RPBE//rev-vdW-DF2 run on CH3O adlayer on Si-terminated C54-TiSi2(111), in-plane cell area 1.36 nm² (remark: not checked against measurements; the surface itself rearranges; may be far too high, as forms that rebuild the surface were set aside) finished: ΔE_f per adsorbate at θ = 11.7 nm⁻² (ref. CH4(g), H2O(g), H2(g)) = 1.32 eV
optB88-vdW//rev-vdW-DF2 run on adlayer of atomic Si on Mo/Si-terminated tetragonal MoSi2(110), in-plane cell area 1.25 nm² (remark: not checked against measurements; at best metastable in rev-vdW-DF2) finished: E_form per adsorbate (mean, 15.2 nm⁻², reference states SiH4(g), H2(g)) = -0.19 eV, E_form per adsorbate (mean, 16.0 nm⁻², reference states SiH4(g), H2(g)) = -0.13 eV, E_form per adsorbate (mean, 16.8 nm⁻², reference states SiH4(g), H2(g)) = -0.04 eV
r²SCAN+rVV10//rev-vdW-DF2 run on an adlayer of NH2 on Si-terminated PtSi(011) (axes b < a < c), 1.58 nm² cell (remark: not checked against measurements; the surface itself rearranges) finished: E_form per adsorbate (mean, 10.1 nm⁻², reference states NH3(g), H2(g)) = -0.76 eV
optB88-vdW//rev-vdW-DF2 run on an adlayer of atomic Al on Ru(10-11), 0.93 nm² cell (remark: not checked against measurements) finished: mean formation energy per adsorbate at 1.1 per nm², against Al(s) = -1.52 eV, mean formation energy per adsorbate at 4.3 per nm², against Al(s) = -1.49 eV, mean formation energy per adsorbate at 7.6 per nm², against Al(s) = -1.47 eV, mean formation energy per adsorbate at 9.7 per nm², against Al(s) = -1.35 eV, mean formation energy per adsorbate at 11.9 per nm², against Al(s) = -1.28 eV, mean formation energy per adsorbate at 15.1 per nm², against Al(s) = -1.17 eV